formula; space group; system; theory; remark; result
2×1-reconstructed clean Si(001); -; "reaction SiH3CH3(g) → SiH2CH3* + H* (dissociative adsorption; SiH2CH3 goes to the Ge atom and H to the Si atom) at the two atoms of one dimer (bare Si and bare Ge), 2.36 nm² cell"; r2SCAN+rVV10; this method missed its lab check on barriers; "activation barrier (from the adsorbed state) 0.42 eV; transition-state energy (relative to the separated reactants) -0.24 eV; reverse barrier 1.81 eV; overall barrier (largest rise from any state to a later one) 0.42 eV"
(101) surface of α-cristobalite SiO2 with a single-silanol density of 4.9 nm⁻²; -; "Al atom (in C4H10AlO4; bonded to O and C, and to 2 O of the surface) of the adsorbed product of the step O-AlMe(OiPr)* + O3 → O-AlMe(OCMe2-OOOH)* (earlier: AlMe2(OiPr) monomer binds at O-H and loses Me as CH4), coverage 0.61 per nm²"; r2SCAN ΔSCF on r2SCAN+rVV10 geometries; "its lab check passed, but had no case like this; its calibration, in a metal, may not carry over; the product may have lower forms"; core-level Al 2p3/2 binding energy (from the vacuum level of the adsorbate-free surface, calibrated to one measured line) 79.55 eV
4H-carborundum; P63mc, #186; In substitutional on Si, 4H polytype, hexagonal (h) Si site, charge -1; HSE06; from a small supercell, whose images affect the defect strongly; "distance from In to C (the 3 nearest C) 2.10 Å; stretching force constant between In and C (the 3 nearest C) 11.7 eV/Å²; distance from In to C (the 4th nearest C) 2.12 Å; stretching force constant between In and C (the 4th nearest C) 10.8 eV/Å²"
O vacancy near the interface of SiO2 on the polar faces of 4H-SiC; -; 1.7 Å into the amorphous SiO2 from interface 2, the C face, (000-1), of 4H-SiC against SiO2, at a site bonded to 2 Si; HSE06; "one site in one model; a metastable level; this method missed its lab check"; "transition level above valence band of amorphous SiO2 (+1/0) 3.08 eV; transition level below conduction band of amorphous SiO2 (+1/0) 4.39 eV"
the reaction Ru(CH3)(Cp)* → Ru(CH3)* + (Cp)* on Ru(0001); -; -; RPBE//rev-vdW-DF2; DFT didn't follow the whole path; activation barrier from the adsorbed reactant 0.37 eV
AgHf; P4/nmm, #129; r2SCAN structure; r2SCAN+SOC; -; "ballistic conductance per area (across the (001) plane) 0.413 ×10¹⁵ S/m²; ballistic conductance per area (across the (100) plane) 0.589 ×10¹⁵ S/m²; ballistic conductance per area (across the (110) plane) 0.566 ×10¹⁵ S/m²; ballistic conductance per area (across the (101) plane) 0.566 ×10¹⁵ S/m²; ballistic conductance per area (across the (111) plane) 0.556 ×10¹⁵ S/m²"
the gas-phase reaction Sb(NMe2)3 → Sb(NMe2)2 + NMe2; -; -; ωB97M(2)//PBE0-D3(BJ); not checked against measurements; bond dissociation enthalpy at 298 K 240.2 kJ/mol
amorphous indium gallium zinc oxide with an atomic ratio of In:Ga:Zn = 10:1:1; -; "O atom (bonded to 4 In; 2.80 Å from the defect) at an O vacancy holding two H (charge +2; as one H on metal and a hydroxyl; the missing O was bonded to 2 In, 1 Ga and 1 Zn; nearest metals In at 2.1 Å, Zn at 2.2 Å, In at 2.2 Å, Ga at 2.4 Å and Ga at 3.7 Å)"; LAK on r2SCAN geometries; "such values missed their lab check; a learned potential made the glass"; quadrupole coupling C_Q of ¹⁷O 2.62 MHz
InGaZnO4 in a low-density amorphous state at 4.75 g/cm³; -; "O atom (bonded to 2 In and 2 Ga; 3.17 Å from the defect) at an O vacancy holding one H (charge +1; as H on metal; the missing O was bonded to 1 In, 1 Ga and 1 Zn; nearest metals Zn at 1.8 Å, Ga at 2.2 Å, In at 2.2 Å, Ga at 3.2 Å and Zn at 3.7 Å)"; LAK on r2SCAN geometries; "such values missed their lab check; a learned potential made the glass"; quadrupole coupling C_Q of ¹⁷O 3.38 MHz
porous OSG low-k dielectric (SiCOH) with Si:CH3 = 3:2 (represented by Si27C18O45H54); -; reaction Si-CH3 + H2O → Si-OH + CH4 of one molecule with one Si-CH3 bond, at one 1.84 Å bond picked for a low product, with the attacked Si bonded to 3 O and 1 C, and the leaving C to 3 H and 1 Si at angles of 110°, 111° and 111° to the bond, in the product; r2SCAN+rVV10; the glass is a bond-switching model; "Bader charge of the attacked Si 3.26 e; Bader charge of the molecule's O -1.47 e"
gas-phase reaction LiF → Li + F; -; -; a collision-limit estimate on ωB97M-V//PBE0-D3(BJ); not checked against measurements; "log10 of an upper bound on the high-pressure rate constant in s⁻¹ (200 °C) -47.7; log10 of an upper bound on the high-pressure rate constant in s⁻¹ (300 °C) -36.7; log10 of an upper bound on the high-pressure rate constant in s⁻¹ (400 °C) -28.9"
carbon in-diffusion at Rh(111); -; 1.8 C atoms/nm², from its most stable site up to 2.15 Å deep to that 2.15 to 4.3 Å deep; BEEF-vdW on rescaled rev-vdW-DF2 geometries; -; overall barrier (without zero-point energy) 2.35 eV
Al; Fm-3m; free-standing 0.45 nm diameter [100] nanowire, 4 atoms per repeat, 300 K, current along the wire; PBEsol on rescaled r2SCAN geometries; "not checked against measurements; run without spin, though it may be magnetic"; "ballistic conductance (Fermi level shifted by -0.2 eV) 3.99 G₀; ballistic conductance (Fermi level shifted by -0.1 eV) 4.00 G₀; ballistic conductance (Fermi level shifted by +0.1 eV) 4.00 G₀; ballistic conductance (Fermi level shifted by +0.2 eV) 4.00 G₀"
hydrogen-passivated germanium (001) surface with 2×1 periodicity; -; "reaction Si2H6(g) + H* → SiH3* + SiH4(g) (exchange with a surface group; the two bonds swap partners) at a surface Ge atom, 2.56 nm² cell"; transition-state theory on HSE06-D3(BJ)//r2SCAN+rVV10; not checked against measurements; "log10 of the rate of crossing the barrier in s⁻¹ (from the gas at 1 Torr, per free site, 300 °C) -12.4; log10 of the rate of crossing the barrier in s⁻¹ (from the gas at 1 Torr, per free site, 400 °C) -10.0; log10 of the rate of crossing the barrier in s⁻¹ (from the gas at 1 Torr, per free site, 500 °C) -8.3; log10 of the rate constant of crossing the barrier in s⁻¹ (from the adsorbed state, 300 °C) -6.3; log10 of the rate constant of crossing the barrier in s⁻¹ (from the adsorbed state, 400 °C) -3.4; log10 of the rate constant of crossing the barrier in s⁻¹ (from the adsorbed state, 500 °C) -1.2"
near-interfacial V_O in model 2 of an amorphous SiO2/InGaZnO4 bilayer, both layers amorphous; -; 1.8 Å into the amorphous SiO2 from interface 2, at a site bonded to 1 In + 1 Si; HSE06; one site in one model; "net spin moment (charge state +2) 0.00 μB; shortest distance across the vacancy, Si-In (charge state +2) 4.81 Å"
the aqueous oxidation of the Ge-Ge bond of GeH(GeH3)2-GeH3 (a cluster model of germanium) by H2O2; -; 3 further explicit waters, etchant at 1 mol/L, one-step oxidation; B3LYP-D4/C-PCM; "this method missed its lab check; B3LYP-D4 and ωB97M-V disagree, so the saddle may be misplaced; ωB97M-V's barriers for Ge and SiGe are far above those from measured etch rates"; Gibbs energy rise at 25 °C (between the two points that set ωB97M-V's barrier) 143.1 kJ/mol
the gas-phase ion-pair formation e⁻ + WHF5 → WF5⁺ + H⁻ + e⁻; -; -; B2GP-PLYP-D3(BJ)//ωB97X-D3(BJ); not checked against measurements; thermochemical threshold energy at 0 K 10.43 eV
free-standing (011) slab of polar orthorhombic (Pca21) ZrO2 with 8 cation layers; -; polar axis c, at +1.5% biaxial strain, with 1 × (OH⁻ added on the positive face and H⁺ added on the negative face) per 39 Å² cell; r2SCAN+rVV10; not checked against measurements; "effective coordination number in cation layer 7 (counted from the polarization's positive face) 6.7; effective coordination number in cation layer 8 (counted from the polarization's positive face) 5.2"
magnesium monoxide (MgO); Fm-3m, #225; primary Mg recoil, bonded to 6 O, 184-atom cell at 0 K, kicked about 3° off [211], 37° from pointing at a bonded neighbour, on a line that passes 1.1 Å from the O atom 3.5 Å ahead; r2SCAN molecular dynamics; this method missed its lab check in oxides; "threshold displacement energy (for any lasting damage) 53.8 eV; threshold displacement energy (for a Frenkel pair, not necessarily of the struck atom) 53.8 eV"
gas-phase dissociative ionization e⁻ + AlBr3(PMe3) → AlBr3 + PMe3⁺ + 2 e⁻; -; -; PBE0-D3(BJ)//ωB97X-D3(BJ); not checked against measurements; thermochemical threshold energy at 0 K 9.32 eV
beta-Si3N4 (0001) with 6.0 OH and 6.0 NH groups per nm²; -; "reaction O-H* + Ru(EtCp)2 → O-Ru(EtCp)* + EtCpH (Ru(EtCp)2 = bis(ethylcyclopentadienyl)ruthenium) at a full inhibitor layer of (dimethylamino)trimethylsilane (bound by SiMe3(NMe2) + H* → SiC3H9* + C2H7N; 2.0 per nm²), less one molecule per cell,, 1.50 nm² cell"; optB88-vdW//r2SCAN+rVV10; "not checked against measurements; the slab has a lower form"; "reaction energy (from the separated reactants to the adsorbed products) -0.32 eV; reaction energy (from the separated reactants to the separated products) 1.38 eV"
amorphous indium gallium zinc oxide with an atomic ratio of In:Ga:Zn = 2:2:1; -; In atom (bonded to 5 O at 2.05 to 2.30 Å), defect-free, quenched sample 7; LAK on r2SCAN geometries; "such values missed their lab check, which had only other elements; a learned potential made the glass"; quadrupole coupling C_Q of ¹¹⁵In -381 MHz
cubic BAs; F-43m; Co on B's site, with the pure elements as reservoirs; rev-vdW-DF2 with HSE06 band edges; not checked against measurements; "formation energy with Fermi level in mid gap 2.11 eV; most stable charge with Fermi level in mid gap 0.00 e"
electron-impact dissociative attachment of CFBr gas forming CF and Br⁻; -; -; PBE0-D3(BJ)//ωB97X-D3(BJ); not checked against measurements; thermochemical threshold energy at 0 K -0.50 eV